Calculated properties

* Cd3SSeTe [P3m1], P substituting for Te, 1 in 4: GGA-PBEsol (remark: doubtful: the moment doesn't fit the electron count, so bands are partly filled on this k-mesh) cell spin magnetic moment 0.555 μB, highest spin moment of any atom 0.085 μB
* Cd1 Mg2 O4 Zn1(110) surface [P4mm], film 8.9 angstroms in thickness: HSE06@PBE valence band maximum below the vacuum level 6.1 eV
* HfSeTe [Cm], sheet, 1 layer: PBE+D3(BJ) average distance from each atom to its closest neighbor 2.733 Å, thickness d from the bottommost to the topmost atom 3.704 Å, unit-cell parameter a 3.801 Å, cell length b 13.23 Å
* rutile vanadium dioxide(100) surface, film 4.5 angstroms in thickness: GGA-PBEsol E_surf 0.8 J/m2
* zirconium monobromide [R-3m], two-dimensional crystal, 1-layer: rev-vdW-DF2 (remark: doubtful) D(E) averaged from about 0.2 eV below to about 0.2 eV above E_F 0.179 states/eV per atom
* CaHfIrZn [F-43m]: GGA-PBEsol D(E) averaged from about 0.4 eV below to about 0.4 eV above E_F 0.555 states/eV per atom
* hcp zinc(0001) surface, film 9.8 angstroms in thickness: PBE+D3(BJ) workfunction 4.1 eV; vs experimental value: work function 4.26 eV ((0001) face, photoelectric)
* chromium(III) iodide, two-dimensional crystal: r²SCAN (remark: doubtful: it includes the strain energy of another functional's geometry) enthalpy of formation -0.8 eV per atom
* Ga1 In2 S4 [P3m1], two-dimensional crystal, 2 layers thick: PBE+D3(BJ) energy of cleavage 0.3 J/m2
* Nb1 S1 Se1 [Pm], two-dimensional crystal, 1-layer: PBE+D3(BJ) workfunction 5.8 eV
* Ir1 Ru1 [P-6m2]: GGA-PBE (remark: doubtful: it includes the strain energy of another functional's geometry) enthalpy of formation 0.0 eV per atom
* Al1 In1 N1 Sb1(11-20) surface [P3m1], film 7.8 angstroms in thickness: GGA-PBEsol E_surf 0.2 J/m2
* Au1 Ga1 O3 [Cc]: GGA-PBEsol electron effective mass m* 1.66 m_e
* Ag2 Pd1 [Immm]: GGA-PBE volume 17 A^3/atom
* Mg1 O2 Zn1 [P3m1], iron-for-zinc substitution (site 3 of 3), 1/9 substitution: GGA-PBEsol (remark: doubtful: the moment doesn't fit the electron count, so bands are partly filled on this k-mesh) cell spin magnetic moment 4.125 μB, highest spin moment of any atom 3.566 μB
* Zr2W2C3 [R3m], B substituting for C (site 2 of 3), 1 in 12: r²SCAN unit-cell parameter a 3.177 Å, unit cell dimension c 30.66 Å, mean dopant–neighbour distance over the 6 closest atoms 2.283 Å, volume change per atom 0.630 %